First-principles data

L12 MnPd3 (Pm-3m), (111) surface, 11.1 Å film
functional: HSE06
calculated band gap: 0.00 eV

rhombohedral CdInPSe (R3m)
functional: HSE06
calculated band gap: 1.30 eV

CaAu2GaAl, (100) thin film, thickness: approx. 8 Å
functional: r2SCAN
calculated band gap: 0.00 eV

Pd2NiAu (R-3m)
functional: HISS
calculated band gap: 0.00 eV

rhombohedral Pd4Ag (R-3m)
functional: BEEF-vdW
calculated band gap: 0.00 eV

Zn2Hg2SSeTe2 (Pmm2)
functional: HSE06
calculated band gap: 0.63 eV

trigonal CuAs2Se (P3m1)
functional: r2SCAN
calculated band gap: 0.00 eV

CoPt3Cu3 (R3m)
functional: LDA
calculated band gap: 0.00 eV